First-principles data

interstitial O in amorphous InGaZnO4 (cooled at 3 K/ps), at a site where it rests at charge 0 as a peroxide ion, with O bonded to Zn at 1.97 Å, Ga at 2.11 Å, In at 2.29 Å, and O bonded to Zn at 2.08 Å, Zn at 2.14 Å
functional: DFT (r2SCAN)
remark: a learned potential made the glass; not checked against measurements, and a related check on crystals missed; the RPA puts such levels lower in energy; one site in one model; includes a lasting rearrangement of the glass
(0/2-) level's depth below the conduction band minimum: 0.85 eV